Simulation summary

r²SCAN+rVV10 run on amorphous HfO2 with 6.7 F per nm², ligand transfer F* + AlCl(CH3)2 → CH3* + AlFCl(CH3), which hands CH3 to a top Hf atom (originally bonded to 5 F and 1 O), 1.19 nm² cell (remark: one patch of a glass that a learned potential made; the surface is metastable, as it has a lower form) finished: equilibrium length of the newly formed C-Hf bond in the optimized product structure = 2.19 Å